1. amorphous indium zinc oxide with an atomic In:Zn ratio of 5:1, O atom (of a hydroxyl; neighbours Zn at 1.97 Å (which has 5 O), In at 2.18 Å (5 O); H at 0.974 Å; 0.97 Å from the defect) at interstitial H (charge -1; as a hydroxyl; nearest metals Zn at 2.5 Å, In at 2.6 Å, In at 2.6 Å, In at 2.7 Å and In at 3.1 Å): r2SCAN (remark: such values missed their lab check; a learned potential made the glass; it may ionize in a larger cell; metals trap two of the electrons, and in HSE06 such forms are almost never as stable as charge +1; includes a lasting rearrangement of the glass; the sign means little, as η is near 1) quadrupole coupling C_Q of ¹⁷O 5.85 MHz, field-gradient asymmetry η 0.86
2. amorphous indium gallium oxide with an atomic In:Ga ratio of 1:1, O atom (bonded to 1 In and 2 Ga; 2.79 Å from the defect) at interstitial H (charge -1; as H on metal; nearest metals Ga at 1.5 Å, Ga at 2.6 Å, Ga at 2.9 Å, In at 2.9 Å and Ga at 3.0 Å): r2SCAN (remark: such values missed their lab check; a learned potential made the glass; usually not the lowest form at this charge; includes a lasting rearrangement of the glass) quadrupole coupling C_Q of ¹⁷O 5.74 MHz, field-gradient asymmetry η 0.37
3. amorphous oxide with a metal composition of In:Ga:Zn = 1:3:2, O atom (bonded to 1 In and 2 Zn at 1.89 to 2.04 Å), defect-free, quenched sample 8: HSE06 on r2SCAN geometries (remark: such values missed their lab check; a learned potential made the glass) quadrupole coupling C_Q of ¹⁷O 5.76 MHz
4. amorphous indium zinc oxide with an atomic In:Zn ratio of 1:2, O atom (bonded to 4 Zn at 1.95 to 2.12 Å), defect-free, quenched sample 7: HSE06 on r2SCAN geometries (remark: such values missed their lab check; a learned potential made the glass) quadrupole coupling C_Q of ¹⁷O 4.78 MHz
5. amorphous gallium zinc oxide with an atomic Ga:Zn ratio of 1:2, O atom (bonded to 4 Zn; 3.83 Å from the defect) at interstitial H (charge +1; as a hydroxyl; nearest metals Zn at 2.4 Å, Ga at 2.4 Å, Zn at 2.5 Å, Zn at 2.7 Å and Ga at 2.9 Å): r2SCAN (remark: such values missed their lab check; a learned potential made the glass) quadrupole coupling C_Q of ¹⁷O 4.24 MHz, field-gradient asymmetry η 0.61
6. amorphous In-Ga-Zn oxide (In:Ga:Zn = 3:1:1), O atom (bonded to 3 In and 1 Zn at 2.10 to 2.24 Å), defect-free, quenched sample 5: HSE06 on r2SCAN geometries (remark: such values missed their lab check; a learned potential made the glass) quadrupole coupling C_Q of ¹⁷O -1.95 MHz
7. amorphous indium gallium oxide with an atomic In:Ga ratio of 2:1, O atom (bonded to 3 Ga; to 1 In and 2 Ga without the defect; 2.16 Å from the defect) at an O vacancy (charge 0; the missing O was bonded to 2 In and 2 Ga; nearest metals In at 1.8 Å, Ga at 1.8 Å, In at 2.1 Å, Ga at 2.3 Å and Ga at 3.7 Å): LAK on r2SCAN geometries (remark: such values missed their lab check; a learned potential made the glass) quadrupole coupling C_Q of ¹⁷O 5.12 MHz
8. amorphous indium zinc oxide with an atomic In:Zn ratio of 1:5, O atom (bonded to 1 In and 3 Zn; 2.74 Å from the defect) at interstitial H (charge -1; as a hydroxyl; nearest metals Zn at 2.3 Å, Zn at 2.3 Å, Zn at 2.5 Å, Zn at 2.5 Å and In at 2.6 Å): HSE06 on r2SCAN geometries (remark: such values missed their lab check; a learned potential made the glass; it may ionize in a larger cell; metals trap two of the electrons, and in HSE06 such forms are almost never as stable as charge +1; the sign means little, as η is near 1) quadrupole coupling C_Q of ¹⁷O -3.20 MHz
9. amorphous In-Ga-Zn oxide (In:Ga:Zn = 4:1:1), O atom (bonded to 3 In; 3.15 Å from the defect) at an O vacancy (charge +2; the missing O was bonded to 4 In; nearest metals In at 2.2 Å, In at 2.5 Å, In at 2.5 Å, In at 2.6 Å and In at 3.1 Å): HSE06 on r2SCAN geometries (remark: such values missed their lab check; a learned potential made the glass) quadrupole coupling C_Q of ¹⁷O 4.37 MHz
10. amorphous gallium zinc oxide with an atomic Ga:Zn ratio of 2:1, O atom (bonded to 3 Ga; 3.12 Å from the defect) at an O vacancy with one H 2.8 Å away (charge -1; as H on metal; the missing O was bonded to 2 Ga and 1 Zn; the metals nearest to the vacant site are Ga at 1.5 Å, Ga at 1.5 Å, Zn at 2.6 Å, Ga at 3.5 Å and Zn at 3.5 Å): LAK on r2SCAN geometries (remark: such values missed their lab check; a learned potential made the glass; metals trap two of the electrons) quadrupole coupling C_Q of ¹⁷O 5.68 MHz
11. amorphous gallium zinc oxide with an atomic Ga:Zn ratio of 1:1, O atom (bonded to 1 Ga and 3 Zn at 1.94 to 2.01 Å), defect-free, quenched sample 7: HSE06 on r2SCAN geometries (remark: such values missed their lab check; a learned potential made the glass) quadrupole coupling C_Q of ¹⁷O -2.65 MHz
12. Ga$_{2}$O$_{3}$ with an amorphous structure, O atom (bonded to 3 Ga; 2.68 Å from the defect) at an O vacancy (charge +2; the missing O was bonded to 3 Ga; nearest metals Ga at 1.9 Å, Ga at 2.1 Å, Ga at 2.4 Å, Ga at 3.5 Å and Ga at 3.5 Å): HSE06 on r2SCAN geometries (remark: such values missed their lab check; a learned potential made the glass) quadrupole coupling C_Q of ¹⁷O 6.15 MHz
13. amorphous indium zinc oxide with an atomic In:Zn ratio of 2:1, O atom (bonded to 2 In and 2 Zn at 2.06 to 2.16 Å), defect-free, quenched sample 5: HSE06 on r2SCAN geometries (remark: such values missed their lab check; a learned potential made the glass) quadrupole coupling C_Q of ¹⁷O -2.01 MHz
14. amorphous oxide with a metal composition of In:Ga:Zn = 3:2:1, O atom (bonded to 2 In, 1 Ga and 1 Zn at 1.94 to 2.13 Å), defect-free, quenched sample 7: r2SCAN (remark: such values missed their lab check; a learned potential made the glass) quadrupole coupling C_Q of ¹⁷O 2.75 MHz, field-gradient asymmetry η 0.63
15. amorphous indium gallium oxide with an atomic In:Ga ratio of 1:5, O atom (bonded to 1 In and 2 Ga; 2.37 Å from the defect) at an O vacancy holding one H (charge +1; as H on metal; the missing O was bonded to 3 Ga; nearest metals Ga at 1.5 Å, Ga at 1.9 Å, Ga at 3.4 Å, Ga at 3.6 Å and Ga at 3.6 Å): HSE06 on r2SCAN geometries (remark: such values missed their lab check; a learned potential made the glass; includes a lasting rearrangement of the glass) quadrupole coupling C_Q of ¹⁷O 4.39 MHz
16. amorphous In-Ga-Zn oxide (In:Ga:Zn = 4:2:3), O atom (bonded to 1 In, 1 Ga and 1 Zn; 2.50 Å from the defect) at an O vacancy with one H 2.2 Å away (charge -1; as H on metal; the missing O was bonded to 2 In and 2 Ga; the metals nearest to the vacant site are In at 1.5 Å, Zn at 1.7 Å, In at 2.3 Å, Ga at 2.8 Å and Ga at 3.7 Å): LAK on r2SCAN geometries (remark: such values missed their lab check; a learned potential made the glass; metals trap two of the electrons, and in HSE06 such forms are almost never as stable as charge +1) quadrupole coupling C_Q of ¹⁷O 5.73 MHz
17. amorphous In-Ga-Zn oxide (In:Ga:Zn = 2:1:2), O atom (bonded to 3 In and 1 Zn; 3.87 Å from the defect) at an O vacancy holding one H (charge -1; as H on metal; the missing O was bonded to 3 In and 1 Zn; nearest metals In at 1.8 Å, In at 2.2 Å, Zn at 2.2 Å, In at 2.3 Å and Zn at 3.7 Å): HSE06 on r2SCAN geometries (remark: such values missed their lab check; a learned potential made the glass; it may ionize in a larger cell; metals trap two of the electrons, and in HSE06 such forms are almost never as stable as charge +1; the sign means little, as η is near 1) quadrupole coupling C_Q of ¹⁷O 2.31 MHz
18. amorphous In-Ga-Zn oxide (In:Ga:Zn = 1:1:4), O atom (bonded to 1 In and 3 Zn at 1.96 to 2.18 Å), defect-free, quenched sample 5: HSE06 on r2SCAN geometries (remark: such values missed their lab check; a learned potential made the glass) quadrupole coupling C_Q of ¹⁷O -1.52 MHz
19. amorphous gallium zinc oxide with an atomic Ga:Zn ratio of 5:1, O atom (bonded to 3 Ga; 2.91 Å from the defect) at interstitial H (charge -1; as H on metal; nearest metals Ga at 1.5 Å, Ga at 2.5 Å, Ga at 2.8 Å, Ga at 2.9 Å and Ga at 2.9 Å): HSE06 on r2SCAN geometries (remark: such values missed their lab check; a learned potential made the glass; usually not the lowest form at this charge; includes a lasting rearrangement of the glass) quadrupole coupling C_Q of ¹⁷O 5.45 MHz
20. amorphous In-Ga-Zn oxide (In:Ga:Zn = 1:2:1), O atom (bonded to 1 In and 2 Ga; 3.07 Å from the defect) at interstitial H (charge +1; as a hydroxyl; nearest metals Ga at 2.5 Å, Zn at 2.5 Å, Zn at 2.6 Å, In at 2.8 Å and Ga at 3.0 Å): LAK on r2SCAN geometries (remark: such values missed their lab check; a learned potential made the glass) quadrupole coupling C_Q of ¹⁷O 6.54 MHz
21. amorphous indium gallium oxide with an atomic In:Ga ratio of 1:2, O atom (bonded to 1 In and 2 Ga; 3.61 Å from the defect) at interstitial H (charge -1; as H on metal; nearest metals In at 1.9 Å, In at 2.0 Å, Ga at 3.2 Å, Ga at 3.2 Å and In at 3.5 Å): LAK on r2SCAN geometries (remark: such values missed their lab check; a learned potential made the glass; usually not the lowest form at this charge; includes a lasting rearrangement of the glass) quadrupole coupling C_Q of ¹⁷O 5.02 MHz
22. amorphous oxide with a metal composition of In:Ga:Zn = 10:1:1, O atom (bonded to 4 In; 3.10 Å from the defect) at interstitial H (charge -1; as H on metal; nearest metals In at 1.7 Å, In at 2.0 Å, In at 3.1 Å, In at 3.5 Å and Ga at 3.7 Å): LAK on r2SCAN geometries (remark: such values missed their lab check; a learned potential made the glass; usually not the lowest form at this charge; the sign means little, as η is near 1) quadrupole coupling C_Q of ¹⁷O 1.13 MHz
23. amorphous InGaZnO4, O atom (bonded to 1 In, 1 Ga and 1 Zn; 2.72 Å from the defect) at an O vacancy holding one H (charge -1; as H on metal; the missing O was bonded to 2 In and 1 Zn; nearest metals In at 1.8 Å, In at 1.9 Å, Zn at 2.2 Å, Ga at 2.8 Å and Ga at 3.0 Å): LAK on r2SCAN geometries (remark: such values missed their lab check; a learned potential made the glass; the structure isn't a minimum in HSE06; it may ionize in a larger cell; metals trap two of the electrons, and in HSE06 such forms are almost never as stable as charge +1) quadrupole coupling C_Q of ¹⁷O 4.00 MHz
24. amorphous oxide with a metal composition of In:Ga:Zn = 1:4:1, O atom (bonded to 2 In, 1 Ga and 1 Zn; 3.31 Å from the defect) at an O vacancy (charge +2; the missing O was bonded to 2 Ga and 1 Zn; nearest metals Ga at 1.9 Å, Zn at 2.1 Å, Ga at 2.6 Å, Ga at 3.4 Å and Ga at 3.4 Å): r2SCAN (remark: such values missed their lab check; a learned potential made the glass; includes a lasting rearrangement of the glass) quadrupole coupling C_Q of ¹⁷O 4.78 MHz, field-gradient asymmetry η 0.40
25. In$_{2}$O$_{3}$ with an amorphous structure, O atom (bonded to 4 In; 2.63 Å from the defect) at an O vacancy holding one H (charge -1; as H on metal; the missing O was bonded to 4 In; nearest metals In at 1.9 Å, In at 2.2 Å, In at 2.4 Å, In at 2.4 Å and In at 3.4 Å): r2SCAN (remark: such values missed their lab check; a learned potential made the glass; it may ionize in a larger cell; metals trap two of the electrons, and in HSE06 such forms are almost never as stable as charge +1; includes a lasting rearrangement of the glass) quadrupole coupling C_Q of ¹⁷O -1.39 MHz, field-gradient asymmetry η 0.30
26. amorphous oxide with a metal composition of In:Ga:Zn = 1:3:6, O atom (bonded to 2 Ga and 1 Zn; 2.65 Å from the defect) at an O vacancy with one H 3.7 Å away (charge -1; as H on metal; the missing O was bonded to 1 Ga and 3 Zn; the metals nearest to the vacant site are Ga at 1.3 Å, Ga at 1.7 Å, Zn at 2.3 Å, Zn at 3.3 Å and Zn at 3.4 Å): r2SCAN (remark: such values missed their lab check; a learned potential made the glass; metals trap two of the electrons, and in HSE06 such forms are almost never as stable as charge +1) quadrupole coupling C_Q of ¹⁷O 4.13 MHz, field-gradient asymmetry η 0.42
27. amorphous oxide with a metal composition of In:Ga:Zn = 2:3:1, O atom (bonded to 3 Ga at 1.82 to 2.02 Å), defect-free, quenched sample 4: HSE06 on r2SCAN geometries (remark: such values missed their lab check; a learned potential made the glass) quadrupole coupling C_Q of ¹⁷O 4.03 MHz
28. amorphous oxide with a metal composition of In:Ga:Zn = 2:1:3, O atom (bonded to 2 In and 2 Zn at 1.88 to 2.35 Å), defect-free, quenched sample 4: r2SCAN (remark: such values missed their lab check; a learned potential made the glass) quadrupole coupling C_Q of ¹⁷O 2.37 MHz, field-gradient asymmetry η 0.82
29. amorphous gallium zinc oxide with an atomic Ga:Zn ratio of 1:5, O atom (bonded to 4 Zn; 2.94 Å from the defect) at an O vacancy holding one H (charge -1; as H on metal; the missing O was bonded to 4 Zn; nearest metals Zn at 1.6 Å, Zn at 1.8 Å, Zn at 2.1 Å, Zn at 2.3 Å and Zn at 3.1 Å): HSE06 on r2SCAN geometries (remark: such values missed their lab check; a learned potential made the glass; it may ionize in a larger cell; metals trap two of the electrons, and in HSE06 such forms are almost never as stable as charge +1) quadrupole coupling C_Q of ¹⁷O 2.85 MHz
30. amorphous oxide with a metal composition of In:Ga:Zn = 5:1:6, O atom (bonded to 1 In, 1 Ga and 2 Zn; 3.76 Å from the defect) at interstitial H (charge -1; as a hydroxyl; nearest metals Zn at 2.3 Å, In at 2.5 Å, Ga at 2.8 Å, In at 3.0 Å and Zn at 3.2 Å): LAK on r2SCAN geometries (remark: such values missed their lab check; a learned potential made the glass; it may ionize in a larger cell; metals trap two of the electrons, and in HSE06 such forms are almost never as stable as charge +1; includes a lasting rearrangement of the glass; the sign means little, as η is near 1) quadrupole coupling C_Q of ¹⁷O -1.94 MHz
31. amorphous indium zinc oxide with an atomic In:Zn ratio of 1:1, O atom (bonded to 2 In and 2 Zn; 3.12 Å from the defect) at an O vacancy (charge 0; the missing O was bonded to 2 In and 2 Zn; nearest metals In at 1.4 Å, Zn at 1.7 Å, In at 2.6 Å, Zn at 2.7 Å and Zn at 3.0 Å): r2SCAN (remark: such values missed their lab check; a learned potential made the glass; it may ionize in a larger cell) quadrupole coupling C_Q of ¹⁷O -1.94 MHz, field-gradient asymmetry η 0.44